Simulation summary

the transition state of the gas-phase protolysis Ga(C2H5)3 + CH3OH → Ga(C2H5)2(CH3O) + C2H6, singlet path / ωB97X-D3(BJ) / forming H–C bond length 1.45 Å / Mayer bond order of the forming H-C bond 0.39
bare α-Al2O3(0001), surface Al atom (bonded to 6 O; 0.7 Å below the adsorbate-free surface's top heavy atom) beside reacted Cl2 (split into Cl (on O) and Cl (on Al)), coverage 0.73 per nm² / PBEsol ΔSCF on r2SCAN+rVV10 geometries (remark: its lab check passed, but had no case like this; its calibration, in a metal, may not carry over; other products may be lower) / BE(Al 2p3/2) relative to E_vac of the surface prior to adsorption (single-line experimental calibration) 78.54 eV
F-terminated Si(100)-(2×1), one F per dimer atom, etch step (*Ge)SiF3 + HF(g) → *GeH + SiF4(g) (HF breaking the last Si-Ge back bond; once the site has reacted with 2 F2; Ge in place of three of the site's Si neighbours), 1.18 nm² cell / r2SCAN+rVV10 / d(Ge–H) of the new bond in the product 1.52 Å
amorphous 5:1:6 indium-gallium-zinc oxide, In atom (neighbours O at 2.01, 2.08, 2.18, 2.23 and 2.24 Å; nearest metal Zn at 2.93 Å; 5.02 Å from the defect) at an O vacancy (charge +1; the missing O was bonded to 1 In, 1 Ga and 2 Zn; nearest metals Zn at 1.8 Å, Zn at 1.8 Å, In at 2.6 Å, Ga at 2.9 Å and Zn at 3.5 Å) / LAK on r2SCAN geometries (remark: a learned potential made the glass; it may ionize in a larger cell; this form is never the stable one in HSE06) / N_s↑ − N_s↓ in the atom's PAW sphere 0.003 electrons / p-orbital spin population in the atom's PAW sphere 0.002 electrons / d spin density integrated over the atom's PAW sphere 0.001 electrons
the gas-phase dissociative ionization e⁻ + WCp(CO)(NO) → W(CO)(NO)⁺ + Cp + 2 e⁻ / ωB97M-V//ωB97X-D3(BJ) (remark: not checked against measurements; the double hybrid and the other functionals disagree; a ground state's spin is unsure; spin-contaminated) / E_th (thermochemical, 0 K) 12.37 eV
cubic InP (F-43m, cubic), P interstitial (P_i), charge 0, spin 1/2, about Cs symmetry, nucleus: In with 4 P at 2.45 to 2.60 Å, 2.45 Å from the atom with the most spin / PBEsol on HSE06 geometries / net unpaired spin inside the atomic Voronoi polyhedron 0.011 electrons
4H-SiC (P63mc) with As on 0.781% of the Si sites (3.8×10²⁰ cm⁻³), periodic array of neutral dopants, site beside 4 C (quasi-cubic), at the undoped r2SCAN lattice, site symmetry 3m, no spin-orbit coupling / r2SCAN (remark: not checked against measurements; another form is close in energy, and other methods may prefer it; the Fermi level is uncertain) / Fermi level position above the CBM 0.200 eV
gas-phase dissociative electron attachment e⁻ + GeMeBr3 → GeMeBr2⁻ + Br / PBE0-D3(BJ)//ωB97X-D3(BJ) (remark: not checked against measurements) / E_th (thermochemical, 0 K) 0.45 eV
gas-phase dissociative electron attachment e⁻ + ZnCl(OMe) → ZnCl⁻ + OCH3 / CCSD(T)//ωB97X-D3(BJ) (remark: not checked against measurements) / E_th (thermochemical, 0 K) 1.53 eV
the gas-phase dissociation Si(OMe) → Si + OCH3 / ωB97M-V//ωB97X-D3(BJ) (remark: not checked against measurements) / BDE(0 K) 4.54 eV
reaction Co(cyclo[C(CHCH3)CHCHCHCH])(EtCp)* → Co(EtCp)* + cyclo[C(CHCH3)CHCHCHCH]* on Al/Co-terminated CoAl(110) / harmonic transition-state theory on RPBE//rev-vdW-DF2 (remark: no saddle, as the path falls straight to the products) / log10 of the forward rate constant in s⁻¹ at 200 °C 13.0 / log10 of the forward rate constant in s⁻¹ at 300 °C 13.1 / log10 of the forward rate constant in s⁻¹ at 400 °C 13.1 / log10 of the reverse rate constant in s⁻¹ at 300 °C, per site at unit coverages -3.8
monoclinic ZrO2 (P21/c, monoclinic), Os-on-Zr substitution (Os_Zr), net spin 0 μB at charge -2 and 1 μB at charge -3, in a metastable form at charge -2 / r2SCAN (remark: a lower electronic state was found; one charge is never the lowest (negative U)) / mass-weighted atomic displacement between the relaxed -2 and -3 charge states 1.89 amu^½ Å / max. atomic displacement, -2/-3 0.19 Å